Formula, Symmetry, Case, Theory, Result
Pt5IrGe3, Amm2, -, PET-OMat-S (machine-learned potential), heat of formation -0.30 eV per atom
uranium nitride chloride, P4/nmm, uniaxial [001] strain of +3%, optB86b-vdW+U+SOC, net spin moment 0.48 μB per atom